First-principles data

Q: What does SevenNet-l3i5+D3(BJ) (machine-learned potential) give for tetragonal Ge1 Hf2 O8 Si1 (I$\bar{4}$m2)?
A: The formation energy from the elements is -2.96 eV atom⁻¹.

Task: estimate the RPA@r²SCAN result for cubic Ca1 S3 Si1 (Pm$\bar{3}$m).
Answer: formation energy from the elements -0.94 eV atom⁻¹

Task: estimate the DFT (PBEsol) result for monoclinic hafnium zirconium titanium oxide (HfZrTi$_{2}$O$_{8}$) (Cm).
Answer: formation energy from the elements -3.34 eV atom⁻¹

Q: What does r2SCAN meta-GGA give for tetragonal intermetallic Hf$_{3}$Sn$_{2}$ (P4/mbm)?
A: The formation energy from the elements is -0.36 eV atom⁻¹.

Q: What does revTPSS give for rhombohedral zinc lead tin oxide (ZnPbSn$_{2}$O$_{6}$) (R3) (remark: doubtful: it includes the strain energy of another functional's geometry)?
A: The formation energy from the elements is -1.52 eV atom⁻¹.

Q: What does N12 give for rhombohedral scandium tin nitride (Sc$_{3}$Sn$_{2}$N$_{4}$) (R$\bar{3}$m)?
A: The formation energy from the elements is -0.70 eV atom⁻¹.

Task: estimate the DFT (PBEsol) result for rhombohedral As2 Br1 Ca4 H1 (R$\bar{3}$m).
Answer: formation energy from the elements -1.22 eV atom⁻¹

Q: What does MACE-MPA-0 (machine-learned potential) give for Mg4Sc5Ni (P4/mmm)?
A: The formation energy from the elements is -0.12 eV atom⁻¹.

Q: What does SevenNet-0 (machine-learned potential) give for trigonal intermetallic Zr$_{3}$IrCo$_{2}$ (P$\bar{3}$m1)?
A: The formation energy from the elements is -0.46 eV atom⁻¹.

Q: What does AM05 give for tetragonal intermetallic TaIrNi$_{2}$ (P4/mmm)?
A: The formation energy from the elements is -0.47 eV atom⁻¹.

Task: estimate the PET-OMat-S (machine-learned potential) result for orthorhombic intermetallic Ni$_{3}$Sn$_{2}$Bi (Cmcm).
Answer: formation energy from the elements -0.17 eV atom⁻¹

Task: estimate the r2SCAN meta-GGA result for rhombohedral Mg1 S1 Te3 Zn3 (R3m).
Answer: formation energy from the elements -0.71 eV atom⁻¹

Task: estimate the MS1 result for tetragonal titanium nickel silicide (TiNi$_{2}$Si$_{3}$) (I4/mmm) (remark: doubtful: it includes the strain energy of another functional's geometry).
Answer: formation energy from the elements -0.45 eV atom⁻¹

Task: estimate the DFT (PBEsol) result for rhombohedral gadolinium lithium sulfide (GdLiS$_{2}$) (R$\bar{3}$m).
Answer: formation energy from the elements -1.88 eV atom⁻¹

Task: estimate the DFT-LDA result for trigonal S2 Se4 Ta2 W1 (P3m1).
Answer: formation energy from the elements -0.85 eV atom⁻¹

Task: estimate the SevenNet-0 (machine-learned potential) result for CaUSi4 (C2/c).
Answer: formation energy from the elements -0.35 eV atom⁻¹

Q: What does HSE06 hybrid DFT give for tetragonal strontium ruthenium germanide (SrRu$_{2}$Ge$_{2}$) (I4/mmm) (remark: doubtful: it includes the strain energy of another functional's geometry)?
A: The formation energy from the elements is -0.59 eV atom⁻¹.

Task: estimate the RPA@r²SCAN result for orthorhombic B3 N2 P1 (Fmm2).
Answer: formation energy from the elements -0.53 eV atom⁻¹

Task: estimate the DFT-LDA result for hexagonal barium hafnium arsenide (BaHfAs$_{2}$) (P6$_{3}$/mmc).
Answer: formation energy from the elements -1.12 eV atom⁻¹

Q: What does HSE06 hybrid DFT give for Pb2Cd2BeSe5 (Cm)?
A: The formation energy from the elements is -0.60 eV atom⁻¹.

Q: What does mBEEF give for monoclinic hafnium tungsten nitride (HfW$_{2}$N$_{3}$) (P2$_{1}$/m)?
A: The formation energy from the elements is -0.51 eV atom⁻¹.

Q: What does SevenNet-l3i5 (machine-learned potential) give for trigonal La1 O6 Sb1 Zr1 (P312)?
A: The formation energy from the elements is -2.67 eV atom⁻¹.

Q: What does r2SCAN meta-GGA give for rhombohedral C1 Nb1 Si1 Ti1 (R3m)?
A: The formation energy from the elements is -0.63 eV atom⁻¹.

Q: What does r2SCAN meta-GGA give for cubic WS$_{3}$ (tungsten trisulfide) (Pm$\bar{3}$m)?
A: The formation energy from the elements is -0.03 eV atom⁻¹.